DFT-PBEsol run on AuCu3-type ScIn3 in Pm-3m, -1.2% uniaxial strain along [111] finished: energy relative to the unstrained cell = 0.932 meV/atom, uniaxial stress, positive in tension = -1.028 GPa
DFT-PBEsol run on CdZnSi2O6 in R3, rhombohedral, uniaxial [1-100] strain of +3%, laterally clamped finished: energy relative to the unstrained cell = 9.200 meV/atom, uniaxial stress, positive in tension = 10.26 GPa
GFN1-xTB (tight binding) run on 8H-SiC in P6_3mc, hexagonal, +1.5% strain applied along the [11-20] axis finished: energy relative to the unstrained cell = 2.740 meV/atom, uniaxial stress, positive in tension = 5.165 GPa
DFT (LDA) run on Sn2GeTe3 in P-3m1, +1.2% uniaxial strain along [1-100] finished: energy relative to the unstrained cell = 0.277 meV/atom, uniaxial stress, positive in tension = 0.296 GPa
GFN1-xTB (tight binding) run on Ga4Al3As7 in Cm, monoclinic, under biaxial strain of +1.2% in the (100) plane finished: energy relative to the unstrained cell = 2.379 meV/atom, mean in-plane stress, positive in tension = 1.327 GPa
DFT-r2SCAN run on WMo3N4 in P6_3mc, hexagonal, under biaxial strain of +2% in the (0001) plane (remark: doubtful) finished: energy relative to the unstrained cell = 14.30 meV/atom
Stillinger-Weber (force field) run on Cd2Hg2STe3 in Pm, monoclinic, under biaxial strain of +2.4% in the (100) plane finished: energy relative to the unstrained cell = 6.216 meV/atom, mean in-plane stress, positive in tension = 1.287 GPa
GFN1-xTB (tight binding) run on Co3Ni2Si10 in C2/m, monoclinic, applied [100]–[010] shear of +6.75% finished: energy relative to the unstrained cell = 4.215 meV/atom, shear stress = 1.569 GPa
rigid-ion Morse (force field) run on TiSi2O6 in C2, monoclinic, -0.8% strain applied along the [010] axis finished: energy relative to the unstrained cell = 0.160 meV/atom, uniaxial stress, positive in tension = -0.458 GPa
DFT-PBE run on GeSi3O8 in P2/m, monoclinic, uniaxial [100] strain of -3.6%, laterally clamped finished: energy relative to the unstrained cell = 13.62 meV/atom, uniaxial stress, positive in tension = -14.17 GPa
DFT-PBE run on Ga5PAs4 in R3m, rhombohedral, +2% (0001) biaxial strain, out-of-plane dimension fixed finished: energy relative to the unstrained cell = 8.414 meV/atom, mean in-plane stress, positive in tension = 2.923 GPa
PET-MAD-S 1.6+D3(BJ) (machine-learned potential) run on HfPtS4 in P2/m, monoclinic, -1.5% strain applied along the [100] axis finished: energy relative to the unstrained cell = 0.510 meV/atom, uniaxial stress, positive in tension = -0.537 GPa